Computed values

Within r2SCAN+rVV10, the reaction O-[C4H12NSi]* + Hf(NO3)4 → O-Hf(NO3)3* + [C4H12NSi]NO3 at a full inhibitor layer of bis(dimethylamino)dimethylsilane (bound by SiMe2(NMe2)2 + H* → SiC4H12N* + C2H7N; 1.7 per nm²) on a-HfO2 (6.7 OH/nm²) (1.19 nm² surface unit cell) (remark: not checked against measurements; one patch of a glass that a learned potential made) is found to have a reaction energy before product desorption, relative to the separated reactants of -0.34 eV and an overall reaction energy, separated reactants to separated products of -0.07 eV.